Simulation summary

Crystal, Symmetry, Theory, Result
Sc₁₆Ge₁₁Bi, "P4̄, no. 81", DFT (r2SCAN), volume 20.5 Å³ per atom
Ga₈Ge(001), "Fmmm, no. 69", DFT (r2SCAN), surface energy 0.51 J/m²
rock-salt HfC, Fm-3m, "RPA on RPBE's orbitals, for r²SCAN's lowest face", surface energy by the RPA 2.12 J/m²
RhSiP(100), "Pmn2₁, no. 31", DFT (r2SCAN), work function 4.81 eV
Ba₂Sc₄Os₂SnGe, "P4/nmm, no. 129", DFT (r2SCAN), volume 25.3 Å³ per atom
Ni4O(OH)4F2, P4/mbm, r²SCAN+U, volume 10.2 Å³ per atom
CsHf₈Nb₈Si₁₆Sb₉Te₇, "P4mm, no. 99", r²SCAN+rVV10, net magnetic moment 0.00 μB per atom
CuO2, P21/c, r²SCAN+U+rVV10, density 5.49 g/cm³; energy above competing phases 138 meV/atom